Computed values

Task: estimate the HSE result for Tl3AsSe4 [I-43m].
Answer: computed band gap E_g 1.37 eV